First-principles data

[PBEsol] HgZn3S3Se in P3m1: θ_D from elastic constants = 260.4 K
[PBE] LiBeAs in P6_3/mmc: θ_D from elastic constants = 436.2 K
[PBEsol] infinite-layer CaCuO2: θ_D from elastic constants = 560.8 K
[WC] Sc2GaN3 in I4/mmm: θ_D from elastic constants = 788.1 K
[LDA] GeSb2O6 in P-31m: θ_D from elastic constants = 410.2 K
[PBEsol] ScInAl2Se6 in R3: θ_D from elastic constants = 288.5 K
[PBEsol] HfTaGe2 in P4/mmm: θ_D from elastic constants = 295.3 K
[PET-MAD-S 1.6 (machine-learned potential)] wurtzite-stannite Ag2ZnSnS4: θ_D from elastic constants = 209.3 K
[r2SCAN] KTlBr2 in P-3m1: θ_D from elastic constants = 123.0 K
[PET-MAD-S 1.6 (machine-learned potential)] Al4AsPSb2 in Pm: θ_D from elastic constants = 343.9 K
[LDA] Ag2CuSn in Pmm2: θ_D from elastic constants = 247.9 K
[PET-OMat-S (machine-learned potential)] Al4PAs3 in Pmm2: θ_D from elastic constants = 410.9 K